1. bare (0001) face of beta-Si$_{3}$N$_{4}$, surface Si atom (bonded to 3 N, and to C of the adsorbate; 0.2 Å below the adsorbate-free surface's top heavy atom) beside reacted HfCp(NMe2)3 (split into C11H22HfN3 (on N and Si) and H (on N)), surface coverage 0.67 nm⁻²: PBEsol ΔSCF on r2SCAN+rVV10 geometries (remark: its lab check passed, but had no case like this; the surface is metastable, as it has a lower form; other products may be lower) Si 2p3/2 binding energy (referenced to the vacuum level of the adsorbate-free surface, calibrated to one measured line) 106.03 eV, E$_{B}$(Si 2p3/2) − E$_{B}$(substrate Si 2p3/2) -0.69 eV